| crystal | case | method | remark | transition-state energy (relative to the separated reactants) [eV] | activation barrier (from the adsorbed state) [eV] | shift of the transition-state energy by the inhibitor (inhibited less uninhibited surface, each at its best site) [eV] |
|---|---|---|---|---|---|---|
| amorphous SiO2 with 4.1 OH/nm² | reaction Mo(cht)(CO)3 → Mo(cht)(CO)2* + CO (Mo(cht)(CO)3 = tricarbonyl(cycloheptatriene)molybdenum) at a full inhibitor layer of acetic acid (bound by AcOH + OH* → C2H3O2* + H2O; 3.4 per nm²), less one molecule per cell,, 1.45 nm² periodic slab model | ωB97M-V//r2SCAN+rVV10 | not checked against measurements; from a constrained structure, not a true saddle; one patch of a glass that a learned potential made; the slab has a lower form | 1.33 | 2.16 | 0.98 |